HSE06 on r²SCAN geometries predicts that a Zn atom (bonded to 4 O at 1.96 to 2.06 Å) (the higher in coupling of 2 such) in amorphous In-Zn oxide (In:Zn = 1:5) (defect-free, quenched sample 4) (remark: such values missed their lab check; a learned potential made the glass) has a QCC C_Q for Zn-67 of 47.1 MHz.

LAK on r²SCAN geometries predicts that a Zn atom (bonded to 4 O; 2.45 Å from the defect) at interstitial H (charge +1; as a hydroxyl; nearest metals Zn at 2.4 Å, Zn at 2.4 Å, Zn at 2.5 Å, Zn at 2.5 Å and Zn at 2.7 Å) in amorphous oxide of Ga and Zn in the atomic ratio 1:5 (remark: such values missed their lab check; a learned potential made the glass) has a QCC C_Q for Zn-67 of -18.9 MHz.